compound; space group; method; result
rhombohedral CaGa2SnO6; R-3, rhombohedral; r²SCAN shifted to the HSE06 gap; "static refractive index n(0) 1.80; ε_∞ 3.22; n(589 nm) 1.82; Δn(λ → ∞) 0.063; optical birefringence at 589 nm 0.067; Abbe value 46"
Bi2SeS2; Immm; r²SCAN shifted to the HSE06 gap with spin–orbit coupling; "static refractive index n(0) 4.43; ε_∞ 19.6; n(589 nm) 4.89; Δn(λ → ∞) 0.533; optical birefringence at 589 nm 1.459; threshold energy for direct absorption of 1 per micrometer 0.59 eV"
Ge2Nb2O7; P21; r²SCAN shifted to the HSE06 gap; "static refractive index n(0) 2.30; ε_∞ 5.28; n(589 nm) 2.42; Δn(λ → ∞) 0.112; optical birefringence at 589 nm 0.137; threshold energy for direct absorption of 1 per micrometer 3.06 eV"
monoclinic Ba3U2O7; C2, monoclinic; r²SCAN+U shifted to the HSE06 gap; "static refractive index n(0) 2.08; ε_∞ 4.31; n(589 nm) 2.29; Δn(λ → ∞) 0.014; optical birefringence at 589 nm 0.116; threshold energy for direct absorption of 1 per micrometer 2.06 eV"